Calculated properties

amorphous HfO₂ with 6.7 OH per 100 Å² of surface, reaction [C5H7O2]* + HfCpCl3 → Cl* + [C5H7O2]Hf(C5H5)Cl2* (HfCpCl3 = trichloro(cyclopentadienyl)hafnium) at a full inhibitor layer of acetylacetone (enol) (bound by Hacac + OH* → C5H7O2* + H2O; 3.3 per nm²), surface cell area 1.19 nm² by optB88-vdW//r²SCAN+rVV10 (remark: not checked against measurements; in the adsorbed product the ligand only bridges to the surface; one patch of a glass that a learned potential made) -> energy of the adsorbed products relative to the separated reactants -0.36 eV
bare TiN(100), reaction C2F3O2* → C2F3O* + O* at a full inhibitor layer of CF3COOH (bound by CF3COOH → C2O2F3* + ½ H2; 5.6 per nm²), 1.78 nm² cell by RPBE//r²SCAN+rVV10 (remark: r2SCAN+rVV10 missed its lab check on layers' densities and losses; the products may lie far above their lowest places) -> reaction energy excluding product desorption 2.62 eV
clean W(110), reaction AlMe2(OiPr) → AlC4H10O* + CH3* (AlMe2(OiPr) = isopropoxodimethylaluminium) at a full inhibitor layer of aniline (bound by aniline → C6H6N* + ½ H2; 2.7 per nm²), surface cell area 1.48 nm² by r²SCAN+rVV10 (remark: not checked against measurements; the inhibitors move aside, over an unknown barrier) -> energy of the adsorbed products relative to the separated reactants -0.56 eV
clean Pt(111), reaction [C4H7O]* + MoCl5 → Cl* + [C4H7O]MoCl4* at a full inhibitor layer of butanal (bound by butanal → C4H7O* + ½ H2; 5.4 per nm²), surface cell area 1.67 nm² by rev-vdW-DF2//r²SCAN+rVV10 (remark: not checked against measurements; the reference layer relaxed to a lower form) -> energy of the adsorbed products relative to the separated reactants 1.09 eV
amorphous MoO₃ with 4.1 × 10¹⁴ OH/cm² (model of Mo native oxide), reaction O-[C4H12NSi]* + HfCl4 → O-HfCl3* + [C4H12NSi]Cl at a full inhibitor layer of bis(dimethylamino)dimethylsilane (bound by SiMe2(NMe2)2 + H* → SiC4H12N* + C2H7N; 2.0 per nm²), less one molecule per cell,, surface cell area 1.46 nm² by rev-vdW-DF2//r²SCAN+rVV10 (remark: not checked against measurements; a surface atom is drawn up, over an unknown barrier; one patch of a glass that a learned potential made; the reference layer relaxed to a lower form) -> energy of the adsorbed products relative to the separated reactants -0.62 eV, net reaction energy with reactants and products at infinite separation -0.16 eV
amorphous SiO₂ with 4.1 OH per 100 Å² of surface, reaction O-[C10H23Si]* + Hf(NMe2)4 → O-Hf(NMe2)3* + [C10H23Si]NMe2 (Hf(NMe2)4 = tetrakis(dimethylamido)hafnium) at a full inhibitor layer of (dimethylamino)dimethyl(octyl)silane (bound by SiMe2(nOct)(NMe2) + H* → SiC10H23* + C2H7N; 2.8 per nm²), less one molecule per cell,, surface cell area 1.45 nm² by r²SCAN+rVV10 (remark: not checked against measurements; one patch of a glass that a learned potential made; other bonds change too; the reference layer relaxed to a lower form; the slab has a lower form) -> energy of the adsorbed products relative to the separated reactants -0.59 eV
clean Cu(111), reaction HfCl4 → HfCl3* + Cl* at a full inhibitor layer of phenol (bound by phenol → C6H5O* + ½ H2; 4.7 per nm²), less one molecule per cell,, surface cell area 1.48 nm² by rev-vdW-DF2//r²SCAN+rVV10 (remark: not checked against measurements; the inhibitors move aside, over an unknown barrier) -> energy of the adsorbed products relative to the separated reactants 0.11 eV
clean Ru(0001), reaction Ir(MeCp)(chd) → Ir(chd)* + MeCp* (Ir(MeCp)(chd) = (1,3-cyclohexadiene)(methylcyclopentadienyl)iridium), surface cell area 1.01 nm² by r²SCAN+rVV10 (remark: not checked against measurements) -> energy of the adsorbed products relative to the separated reactants, with surface annealing -4.25 eV
(110)-oriented silicon terminated with one hydrogen per topmost surface atom, reaction Si-H* + GeCl4 → Si-Cl* + GeHCl3, surface cell area 1.25 nm² by optB88-vdW//r²SCAN+rVV10 (remark: not checked against measurements) -> energy of the adsorbed products relative to the separated reactants -0.85 eV, net reaction energy with reactants and products at infinite separation -0.42 eV, E_des of the gaseous product 0.43 eV
bare Mo(110), reaction [O]* + MoF6 → F* + [O]MoF5* at a full inhibitor layer of acetic acid (bound by AcOH → C2H3O* + O* + ½ H2; 3.9 per nm²), 1.54 nm² cell by optB88-vdW//r²SCAN+rVV10 (remark: not checked against measurements; other bonds change too; what leaves is a radical) -> net reaction energy with reactants and products at infinite separation 3.74 eV
β-Si3N4(0001) with 6.0 OH and 6.0 NH per nm², carrying the product of O-H* + MoCp2H2 → O-MoH(C5H5)2* + H2, reaction MoH(C5H5)2* + H2 → MoH2(C5H5)* + CpH, surface cell area 1.50 nm² by HSE06-D3(BJ)//r²SCAN+rVV10 (remark: not checked against measurements; the gaseous product is hardly bound there; the slab has a lower form) -> energy of the adsorbed products relative to the separated reactants 2.19 eV
amorphous Al₂O₃ with 7.2 OH per 100 Å² of surface, reaction O-H* + MoO2(acac)2 → O-MoO2(acac)* + Hacac (MoO2(acac)2 = bis(acetylacetonato)dioxomolybdenum) at a full inhibitor layer of bis(dimethylamino)dimethylsilane (bound by SiMe2(NMe2)2 + H* → SiC4H12N* + C2H7N; 1.8 per nm²), less one molecule per cell,, surface cell area 1.11 nm² by HSE06-D3(BJ)//r²SCAN+rVV10 (remark: not checked against measurements; one patch of a glass that a learned potential made; the slab has a lower form) -> energy of the adsorbed products relative to the separated reactants -1.79 eV, net reaction energy with reactants and products at infinite separation -1.06 eV